Simulation summary

LDA run on RhFe2Zr3 in P4/mmm finished: energy of formation = -0.5 eV/atom
LDA run on Ga2CoMgCa in P4/mmm (remark: doubtful: it includes the strain energy of another functional's geometry) finished: energy of formation = -0.3 eV/atom
LDA run on AlAgSTe in C2, C2-type ordering (remark: doubtful: it includes the strain energy of another functional's geometry) finished: energy of formation = -0.5 eV/atom
mBEEF run on Ti2YLaO6 in P4/mmm finished: energy of formation = -3.3 eV/atom